monoclinic SnGeS$_3$ [P2$_1$/c]
functional: r2SCAN+rVV10
electron mass within layers: 0.83 m_e
electron density of states mass: 1.5 m_e
effective density of conduction states at 300 K: 4.6e+19 per cm³
distance to the next conduction band: 0.01 eV
hole mass: 0.70 m_e
hole mass within layers: 0.55 m_e

Ac3Os2O10 [C2/m]
functional: r2SCAN
volume: 14.1 Å³ per atom

monoclinic Sr$_2$Ge$_2$Se$_5$ [P2$_1$/c]
functional: r2SCAN+rVV10 shifted to the HSE06 gap
refractive index at 589 nm (at 6° from c): 2.88
refractive index at 589 nm (along b): 2.90
refractive index at 589 nm (nearly perpendicular to the bc plane): 2.98

tetragonal SrTaNbIr$_2$ [I-4m2]
functional: r2SCAN
field gradient Vzz (Sr): 3.45 ×10²¹ V/m²
field gradient's asymmetry (Sr): 0.00
quadrupole coupling size (Sr): 25.4 MHz
highest NQR line (Sr): 4.24 MHz
field gradient Vzz (Ta): 27.4 ×10²¹ V/m²
field gradient's asymmetry (Ta): 0.00

tetragonal Ba$_2$NiSbN [P4/mmm]
functional: r2SCAN+rVV10
interband ε2 (3 eV): 9.7
interband ε2 (5 eV): 5.8

SrLa2Zn9 [R-3m]
functional: r2SCAN
permittivity at 633 nm (ε1): -8.1
permittivity at 633 nm (ε2): 20

Mg3Cu7Zn2 [R-3m]
functional: r2SCAN
elastic constant (C11): 152 GPa
elastic constant (C12): 82.1 GPa
elastic constant (C13): 77.0 GPa
elastic constant (C33): 167 GPa
elastic constant (C44): 29.9 GPa
elastic constant (C14): 7.3 GPa

cubic Pt$_3$Cd [Pm-3m]
functional: r2SCAN
electrons per atom (filled shells, Pt 5d): 9.1
band centre from the Fermi level (filled shells, Pt 5d): -3.03 eV
electrons per atom (filled shells, Cd 4d): 10
band centre from the Fermi level (filled shells, Cd 4d): -8.89 eV

YIrB [P-6m2]
functional: r2SCAN
field gradient Vzz (Y): -7.00 ×10²¹ V/m²
field gradient's asymmetry (Y): 0.00
field gradient Vzz (B): 1.35 ×10²¹ V/m²
field gradient's asymmetry (B): 0.00
quadrupole coupling size (B): 1.33 MHz
highest NQR line (B): 0.663 MHz

hexagonal K$_6$MgS$_4$ [P6$_3$mc]
functional: r2SCAN+rVV10
distance to the next valence band: 0.00 eV

RbTlCO3 [C2/m]
functional: r2SCAN
volume: 19.7 Å³ per atom

triclinic C$_{10}$H$_{22}$PPt [P-1]
functional: r2SCAN+rVV10
electrons per atom (filled shells, H 1s): 0.7
band centre from the valence band top (filled shells, H 1s): -5.02 eV

Zr2Fe3Rh [P63/mmc]
functional: r2SCAN
plasma frequency: 2.60 eV
rms Fermi velocity: 2.38 ×10⁵ m/s
resistivity times mean free path: 18.6 ×10⁻¹⁶ Ω m²
lowest plasma frequency: 2.56 eV
highest plasma frequency: 2.62 eV
resistivity times mean free path along best axis: 18.1 ×10⁻¹⁶ Ω m²

tetragonal NiRuSn$_4$ [I4/mcm]
functional: r2SCAN
electrons per atom (filled shells, Ni 3d): 8.9
band centre from the Fermi level (filled shells, Ni 3d): -1.71 eV
electrons per atom (filled shells, Ru 4d): 7.6
band centre from the Fermi level (filled shells, Ru 4d): -2.41 eV
electrons per atom (filled shells, Sn 5s): 1.4
band centre from the Fermi level (filled shells, Sn 5s): -7.51 eV

tetragonal BaCuFeCmO$_5$ [P4mm]
functional: r2SCAN+U
electron mass (in the ab plane): 0.72 m_e

monoclinic WO$_2$F [Pc]
functional: r2SCAN+U
mean electron effective mass: 0.51 electron masses